Calculated properties

wurtzite AlN (space group P63mc), Zn on Al's site next to Zn on Al's site, charge +1, spin 3/2, about Cs symmetry, nucleus: N with 3 Al at 1.89 to 1.91 Å and 1 Zn at 2.17 Å, with the most spin, mean of 2 alike
functional: HSE06
¹⁴N HFC principal value Aii (lowest in magnitude): -3.89 MHz
intermediate-magnitude principal value of the ¹⁴N hyperfine tensor: -4.28 MHz
A(¹⁴N) principal value (largest in magnitude): 24.0 MHz
core spin-polarisation contribution to the ¹⁴N Fermi contact term: -9.46 MHz